Calculated properties

Zn2EuAs2 in P-3m1
functional: PBE
remark: doubtful
density of states N(E) averaged over approximately EF ± 0.2 eV: 0.376 states/eV per atom
electron spin polarization in an energy window around EF: 85.12 %

zinc-blende manganese mononitride
functional: PBEsol
remark: doubtful
density of states N(E) averaged over approximately EF ± 0.2 eV: 0.575 states/eV per atom

CSi5 in P3m1
functional: RPBE
density of states N(E) averaged over approximately EF ± 0.2 eV: 0.071 states/eV per atom

ordered AuCl0.5Br0.5 in Amm2
functional: PBE
density of states N(E) averaged over approximately EF ± 0.2 eV: 0.193 states/eV per atom
mean magnitude of the group velocity on the Fermi surface: 3.599 10⁵ m/s

Pd2PtNi5 in Cmmm, on the lattice of Fe2PtNi5
functional: PBE
density of states N(E) averaged over approximately EF ± 0.2 eV: 1.458 states/eV per atom
electron spin polarization in an energy window around EF: -67.62 %
highest spin moment of any atom: 0.696 μB

NbSSe in R3m, -0.8% biaxial strain in the (0001) plane
functional: LDA
density of states N(E) averaged over approximately EF ± 0.2 eV: 0.870 states/eV per atom
mean magnitude of the group velocity on the Fermi surface: 2.364 10⁵ m/s

IrRu5MoW in Amm2, +3.6% shear strain between [100] and [001]
functional: LDA
density of states N(E) averaged over approximately EF ± 0.2 eV: 0.871 states/eV per atom
strain energy per atom: 11.38 meV atom⁻¹
shear stress: 7.242 GPa

YGaSn in P-62m
functional: PBEsol
density of states N(E) averaged over approximately EF ± 0.2 eV: 0.400 states/eV per atom

SnGePb3 in R3m
functional: LDA
density of states N(E) averaged over approximately EF ± 0.2 eV: 0.166 states/eV per atom

antiperovskite Co3MgC in Pm-3m
functional: LDA
remark: doubtful
density of states N(E) averaged over approximately EF ± 0.2 eV: 0.821 states/eV per atom
electron spin polarization in an energy window around EF: -24.81 %

W3Ge2Si4 in I4/mmm
functional: PBEsol
density of states N(E) averaged over approximately EF ± 0.2 eV: 0.149 states/eV per atom

Cu2AgCo in Cmmm
functional: LDA (VWN)
density of states N(E) averaged over approximately EF ± 0.2 eV: 0.851 states/eV per atom
mean magnitude of the group velocity on the Fermi surface: 3.010 10⁵ m/s
electron spin polarization in an energy window around EF: -65.67 %
highest spin moment of any atom: 1.525 μB

Al2Ca in I4/mmm
functional: MS2
density of states N(E) averaged over approximately EF ± 0.2 eV: 0.402 states/eV per atom

ordered Ti0.6Zr0.4N in R-3m
functional: r2SCAN
density of states N(E) averaged over approximately EF ± 0.2 eV: 0.373 states/eV per atom

NiFe4 in I4/mmm
functional: revPBE
density of states N(E) averaged over approximately EF ± 0.2 eV: 0.785 states/eV per atom
electron spin polarization in an energy window around EF: -38.08 %
highest spin moment of any atom: 2.538 μB

yttrium monoxide in F-43m, +2% biaxial strain in the (110) plane
functional: optB88-vdW
density of states N(E) averaged over approximately EF ± 0.2 eV: 0.793 states/eV per atom
mean magnitude of the group velocity on the Fermi surface: 3.778 10⁵ m/s

ordered PtPdGe0.5Si1.5 in Pm, -0.5% biaxial strain in the (001) plane
functional: vdW-DF
density of states N(E) averaged over approximately EF ± 0.2 eV: 0.291 states/eV per atom

InHg2AgY4 in R-3m
functional: PBEsol
density of states N(E) averaged over approximately EF ± 0.2 eV: 1.042 states/eV per atom

rock-salt AlSb in Fm-3m
functional: PBEsol
density of states N(E) averaged over approximately EF ± 0.2 eV: 0.548 states/eV per atom
mean magnitude of the group velocity on the Fermi surface: 8.884 10⁵ m/s

FeCrSb2 in P-3m1
functional: r2SCAN
density of states N(E) averaged over approximately EF ± 0.2 eV: 0.886 states/eV per atom
mean magnitude of the group velocity on the Fermi surface: 3.609 10⁵ m/s
electron spin polarization in an energy window around EF: -46.47 %
highest spin moment of any atom: 3.068 μB

Li2NF in P-6m2, at 15 GPa
functional: revPBE
density of states N(E) averaged over approximately EF ± 0.2 eV: 0.091 states/eV per atom

vanadium(V) oxide in I4/mmm, on the lattice of Ta2O5
functional: PBEsol
density of states N(E) averaged over approximately EF ± 0.2 eV: 0.396 states/eV per atom

VZrHf2Si4 in Pmm2
functional: PBEsol
density of states N(E) averaged over approximately EF ± 0.2 eV: 0.516 states/eV per atom

Fe7Co in Im-3m, +2.4% biaxial strain in the (001) plane, other dimensions held
functional: PBEsol
density of states N(E) averaged over approximately EF ± 0.2 eV: 0.776 states/eV per atom
electron spin polarization in an energy window around EF: 27.16 %
highest spin moment of any atom: 2.428 μB
mean in-plane normal stress in the tension-positive convention: 10.25 GPa

beta′-AgMg
functional: LAK
density of states N(E) averaged over approximately EF ± 0.2 eV: 0.277 states/eV per atom
mean magnitude of the group velocity on the Fermi surface: 13.21 10⁵ m/s

FeCo2Pt2 in I4/mmm
functional: PBEsol
density of states N(E) averaged over approximately EF ± 0.2 eV: 0.923 states/eV per atom
electron spin polarization in an energy window around EF: -54.06 %
highest spin moment of any atom: 2.754 μB

Ba2SrIrO6 in Fm-3m
functional: PBEsol
remark: not the ground state; doubtful
density of states N(E) averaged over approximately EF ± 0.2 eV: 0.356 states/eV per atom

LaSbN2I2 in Pmm2, at 4 GPa
functional: r2SCAN+D4
remark: doubtful
density of states N(E) averaged over approximately EF ± 0.2 eV: 0.156 states/eV per atom

AlMo in Cmme
functional: LDA
density of states N(E) averaged over approximately EF ± 0.2 eV: 0.656 states/eV per atom
mean magnitude of the group velocity on the Fermi surface: 4.820 10⁵ m/s

TcScCaSrO6 in F-43m
functional: PBEsol
density of states N(E) averaged over approximately EF ± 0.2 eV: 0.494 states/eV per atom

SiWO4 in Cmmm
functional: PBE
density of states N(E) averaged over approximately EF ± 0.2 eV: 0.230 states/eV per atom

BiZnHgBr in P3m1, on the lattice of HgZnBiI
functional: LDA
density of states N(E) averaged over approximately EF ± 0.2 eV: 0.211 states/eV per atom
mean magnitude of the group velocity on the Fermi surface: 4.108 10⁵ m/s